Computed values

Pt2B, (010) film, about 8 Å thick, with Pd for the outermost Pt by DFT-PBEsol => mean nearest-neighbour (NN) spacing 2.113 Å, z_max − z_min of the atomic positions 7.032 Å, first-neighbor distance from a substitutional site to the film's host atoms 2.115 Å
monoclinic BaO6Br2 (C2/c, #15), neutral vacancy on the barium sublattice, 36 atoms/cell by DFT-PBEsol => net μ_spin per cell 2 Bohr magnetons, highest spin moment of any atom 0.118 Bohr magnetons
Ni4Au2Si7 (C2/m), (001) surface, 22.4 Å film by DFT (r2SCAN) => E_surf 2.0 J/m^2
tetragonal intermetallic U2Ru2Sn(100) slab (P4/mbm, #127), 3.7 Å thick by r2SCAN+SOC => workfunction 3.1 eV
triclinic SrBi2HfSO5 (P1, #1) by SCAN (remark: doubtful: it includes the strain energy of another functional's geometry) => excess enthalpy over a mechanical mixture of R3 SrBi2HfO6 and R3 SrBi2HfS6 -13.94 meV per atom
monoclinic cesium silver selenide (CsAg3Se2) (C2/m, #12), (100) slab, 15.2 Å thick by sX-LDA => IP 4.4 eV
orthorhombic indium bismuth phosphide (In4BiP3) (Imma, #74) by PET-OMat-S (machine-learned potential) => enthalpy of formation -0.1 eV atom⁻¹
ZrTa2Ir9 (P4/mmm), neutral Ir vacancy (site 4 of 4), 24-atom cell by hybrid DFT (HSE06) => DOS within ~0.4 eV of E_F 0.409 states/eV per atom
monoclinic HfGeO4 (C2/c, #15), tantalum atom occupying a hafnium lattice site, substitution level 1/4 by DD-PBE0 => theoretical largest spacing between adjacent energy levels near the Fermi level 3.662 eV, theoretical energy gap between occupied and unoccupied states 2.523 eV, net μ_spin per cell 1 Bohr magnetons, highest spin moment of any atom 0.765 Bohr magnetons
orthorhombic ordered CoGa0.25Al0.75 (Pmmm, #47), germanium atom occupying an aluminum lattice site (site 2 of 2), substitution level 1/12 by DFT (r2SCAN) => DOS within ~0.4 eV of E_F 0.560 states/eV per atom
hexagonal Ti4C2GeSn (P-6m2, #187), zinc atom occupying a tin lattice site, substitution level 1/4 by MACE-MPA-0 (machine-learned potential) => substitution energy 0.3 eV
tetragonal intermetallic Ti3Mo2Co (P4/mmm, #123), neutral vacancy on the molybdenum sublattice, 24 atoms/cell by DFT-PBEsol => DOS within ~0.4 eV of E_F 1.081 states/eV per atom, spin polarization near the Fermi level -0.63 %, net μ_spin per cell 0.817 Bohr magnetons, highest spin moment of any atom 0.381 Bohr magnetons